Simulation summary

According to HSE06, Ge on Zn's site with added H near the interface of amorphous Al2O3 on amorphous InGaZn4O7 (2.3 Å into the amorphous InGaZn4O7 from interface 1) (remark: one site in one model; shallow levels aren't counted; includes a wider rearrangement of the stack; its depth differs with its charge) has a stable charge state at the a-InGaZn4O7 VBM of 3 e and an equilibrium charge state at E_F = E_C in a-InGaZn4O7 of 1 e.
At the TASK level, O_i point defect near the interface of a-HfO2 on a-InGaZn4O7 (in amorphous HfO2, 1.9 Å away from interface 1, relaxed coordination 2 × Hf + 1 × O in charge state +2 and 4 × Hf in charge state -2) (remark: one site in one model; shallow levels aren't counted) shows a stable charge state at the a-InGaZn4O7 VBM of 1 e and an equilibrium charge state at E_F = E_C in a-InGaZn4O7 of -2 e.